DFT results

Crystal & Case & Method & Remark & Result \\
\hline
Ir self-diffusion along the Σ3 (112)[1-10] symmetric tilt grain boundary in fcc Ir & - & PBEsol & the same calculation in r2SCAN missed its lab check & vacancy formation energy of Ir 1.69 eV; Ir self-interstitial atom formation energy 4.30 eV \\
Ir self-diffusion along the coherent interface of Ir(111) with Ru(0001) & matched at 1:1 surface cells, rotated by 0°, Ru strained by 0.5% and 0.5% & RPBE & the same calculation in r2SCAN missed its lab check; an idealized interface & vacancy formation energy of Ir 1.59 eV \\
Ir self-diffusion along the coincidence interface of Ir(111) with TiN(001) & matched at 16:11 surface cells, rotated by 4.3°, TiN strained by 3.6% and 0.3% & RPBE & the same calculation in r2SCAN missed its lab check; an idealized interface & vacancy formation energy of Ir 1.07 eV; Ir self-interstitial atom formation energy 3.32 eV \\